According to rev-vdW-DF2, MoF<sub>6</sub> adsorbed on (112)-oriented, Si-terminated tetragonal MoSi<sub>2</sub> after prior adsorption of 6.5 Cl atoms/nm² (1.24 nm² surface supercell) (remark: the surface itself rearranges; the layer rearranges into a higher form than its reference, and a lower one may exist; may include a further rebuilding of the surface) has a nearest surface Si distance from adsorbate F of 1.71 Å and a length of the longest Mo-F bond within the adsorbed species of 2.23 Å.